DFT results

* Mo2S3Se (No. 156), neutral Mo vacancy (V_Mo) (next to 6 S), 24-atom supercell, referenced to the pure elements: PBEsol (remark: doubtful: it includes the strain energy of another functional's geometry) formation energy 6.95 eV
* GaB3Sb4 (No. 215): LDA (remark: doubtful: the k-mesh, or the interpolation on it, may be too coarse) shear modulus (Hill average) 56.83 GPa, Young's modulus (Hill average) 141.0 GPa, elastic constant C11 152.4 GPa, elastic constant C12 59.76 GPa, elastic constant C44 65.16 GPa, Poisson's ratio (Hill average) 0.241
* BiAs7 (No. 160): r²SCAN+D3(BJ) (remark: doubtful: it relaxed to a cell whose proportions differ from the given one's by over 8%) density of states within about 0.4 eV of the Fermi level 0.139 states/eV per atom, energy of mixing from Bi and As in the R-3m structure 31.25 meV/atom
* YSc2AlN4 (No. 119): MACE-MPA-0+D3(BJ) (machine-learned potential) highest zone-centre vibration of the computed cell 639.7 cm⁻¹
* In3As2Sb(11-20) surface (No. 156), 6.6 Å thin film: PBEsol ionization potential 4.82 eV
* SnGeSi2O8 (C2): SevenNet-0 (machine-learned potential) formation energy -2.16 eV per atom
* SnSi2Ge3 (P3m1), V substituting for Sn, 1 in 4: PBE (remark: doubtful) substitution energy 1.35 eV
* B1 hafnium carbide(001) surface, 9.2 Å thin film: LDA density of states within about 0.2 eV of the Fermi level 0.161 states/eV per atom
* Sc2InAlN4 (No. 47), neutral In vacancy (V_In), cell size N_atoms = 32: PBE mean outward shift of the defect site's first shell of neighbours 0.104 Å, largest shift of a host atom 0.178 Å
* orthorhombic MgGeN2 (Pna21), (100) surface, 13.7 Å film: PBEsol+D3(BJ) electron affinity 3.45 eV
* V3RuCo2Si3(100) surface (No. 44), 7.7 Å thin film: MACE-MPA-0 (machine-learned potential) surface energy 1.55 J/m²
* MgZnSnGeN4 (No. 1): PW91 (remark: doubtful: it includes the strain energy of another functional's geometry) energy of mixing from Zn2SnGeN4 and Mg2SnGeN4 in the Pc structure -0.926 meV/atom
* W5Mo(010) surface (No. 65), 4.5 Å thin film: PBE mean distance to the nearest neighbour 2.615 Å, distance between the film's outermost nuclei 2.155 Å, shortest distance between two atoms 2.547 Å
* tungsten diphosphide(010) surface (No. 36), 11.1 Å thin film: BLYP work function 4.60 eV
* Bi2ScTiO6 (R3): optB86b-vdW (remark: doubtful: the cell and its end members may not have kept one structure) energy of mixing from BiScO3 and BiTiO3 in the R3c structure 16.72 meV/atom
* HfSnW2O10 (No. 8): PBE (remark: doubtful) mean electron effective mass 0.61 electron masses